Crystal; Space group; System; Functional; Remark; Result
Nb3 Ta4 W1; P4/mmm, no. 123; -0.8% uniaxial strain parallel to [100]; r²SCAN-L; -; density of states within about 0.2 eV of the Fermi energy 1.291 states/eV per atom
Pd1 V5; P4/mmm, no. 123; biaxially strained by +0.8% in the (001) plane; r²SCAN; -; "density of states within about 0.2 eV of the Fermi energy 1.023 states/eV per atom; ΔE vs. the undeformed cell 1.447 meV atom⁻¹; mean in-plane normal stress in the tension-positive convention 2.356 GPa"
GaAs; P63/mmc; on the lattice of AlAs; GGA-PBEsol; -; "density of states within about 0.2 eV of the Fermi energy 0.377 states/eV per atom; average electron speed at the Fermi level 8.460 10⁵ m/s"
Ag1 Al3 Cu2 Pt3; Pmm2, no. 25; -; GGA-PBEsol; -; density of states within about 0.2 eV of the Fermi energy 0.414 states/eV per atom
MgAu2Ga; Fm-3m; on the lattice of MgAu2Al; TM; -; density of states within about 0.2 eV of the Fermi energy 0.267 states/eV per atom
Ir3PtNi2; P3m1; -; HISS; -; "density of states within about 0.2 eV of the Fermi energy 0.440 states/eV per atom; degree of spin polarisation around E_F 7.70 %; maximum spin magnetic moment on a single atom 1.398 Bohr magnetons"
V3CuN; Pm-3m; on the lattice of Co3CuN; TASK; -; density of states within about 0.2 eV of the Fermi energy 0.795 states/eV per atom
Cd5 Sc4 Ti1; P4/mmm, no. 123; ε_biax = +1% in the (110) plane, all other strains zero; GGA-PBEsol; -; "density of states within about 0.2 eV of the Fermi energy 1.099 states/eV per atom; degree of spin polarisation around E_F -2.38 %; maximum spin magnetic moment on a single atom 0.437 Bohr magnetons; ΔE vs. the undeformed cell 2.414 meV atom⁻¹; mean in-plane normal stress in the tension-positive convention 1.848 GPa"
C1 Mn8; Fm-3m, no. 225; -; GGA-PBEsol; doubtful; "density of states within about 0.2 eV of the Fermi energy 1.017 states/eV per atom; degree of spin polarisation around E_F -16.11 %; isotropic shear modulus μ (Hill approximation) 112.5 GPa; Young's modulus (Voigt–Reuss–Hill average) 286.6 GPa; elastic constant C11 293.4 GPa; elastic constant C12 169.8 GPa"
Co1 Fe2 Pd1; P-6m2, no. 187; -; LDA; -; "density of states within about 0.2 eV of the Fermi energy 1.177 states/eV per atom; average electron speed at the Fermi level 2.321 10⁵ m/s; degree of spin polarisation around E_F -55.61 %; maximum spin magnetic moment on a single atom 2.546 Bohr magnetons"
Ni4 Pt1 Zn1; Cmmm, no. 65; NSP calculation; r²SCAN; -; density of states within about 0.2 eV of the Fermi energy 1.512 states/eV per atom
Sc6 Se1 Te1; Amm2, no. 38; biaxially strained by +1% in the (001) plane; rMS-RPBEl; doubtful: the average over energy may be far from the value at the Fermi level itself, and can even change the other way; density of states within about 0.2 eV of the Fermi energy 1.113 states/eV per atom
Pd2 Pt5 Zn1; I4/mmm, no. 139; biaxially strained by -2.4% in the (100) plane; SOGGA11; -; density of states within about 0.2 eV of the Fermi energy 0.995 states/eV per atom
S1 Sc2; P6_3mc, no. 186; under an applied pressure of 3 GPa; r²SCAN; -; density of states within about 0.2 eV of the Fermi energy 0.856 states/eV per atom
Mo1 N2 Ti1; P6_3/mmc, no. 194; -; r²SCAN; -; density of states within about 0.2 eV of the Fermi energy 0.424 states/eV per atom
Co1 Mo1 Ni2 Si5; Imm2, no. 44; biaxially strained by +2% in the (100) plane; r²SCAN; -; "density of states within about 0.2 eV of the Fermi energy 0.516 states/eV per atom; ΔE vs. the undeformed cell 10.72 meV atom⁻¹; mean in-plane normal stress in the tension-positive convention 6.383 GPa"
In1 Ir4 Tl1 U4; P4/m, no. 83; -; LDA; -; "density of states within about 0.2 eV of the Fermi energy 2.092 states/eV per atom; degree of spin polarisation around E_F 32.35 %; maximum spin magnetic moment on a single atom 0.389 Bohr magnetons"
Cr2 Mn3 V1; P4/mmm, no. 123; [001]–[110] shear strain: +3.38%; SOGGA; -; density of states within about 0.2 eV of the Fermi energy 1.349 states/eV per atom
Hf2TlC; P63/mmc; -; LAK; -; density of states within about 0.2 eV of the Fermi energy 0.221 states/eV per atom
Cu2HfP2; P-3m1; -0.5% biaxial strain in the (0001) plane; TM; -; "density of states within about 0.2 eV of the Fermi energy 0.127 states/eV per atom; ΔE vs. the undeformed cell 0.987 meV atom⁻¹; mean in-plane normal stress in the tension-positive convention -1.612 GPa"
Pd3 Si4 Y2 Zn1; P-4m2, no. 115; biaxially strained by +1% in the (001) plane; HSE; -; "density of states within about 0.2 eV of the Fermi energy 0.237 states/eV per atom; ΔE vs. the undeformed cell 1.343 meV atom⁻¹; mean in-plane normal stress in the tension-positive convention 1.312 GPa"
Ca2 Mg1 O6 Rh1; R-3, no. 148; ε_biax = -3.6% in the (0001) plane, all other strains zero; GGA-PBEsol; not the ground state; "density of states within about 0.2 eV of the Fermi energy 0.658 states/eV per atom; maximum spin magnetic moment on a single atom 0.000 Bohr magnetons"
UPtSn; P-62m; -; AM05+SOC; -; "density of states within about 0.2 eV of the Fermi energy 2.127 states/eV per atom; maximum spin magnetic moment on a single atom 1.859 Bohr magnetons; maximum magnitude of the site-projected orbital moment 2.666 Bohr magnetons"
Nb2N; I41/amd; -; r²SCAN; -; density of states within about 0.2 eV of the Fermi energy 0.450 states/eV per atom